Formula & Space group & Theory & Splitting between the top valence band and the next same-spin band [eV] \\
\hline
NiCoGeO4 & Imma & r2SCAN+U & 0.06 \\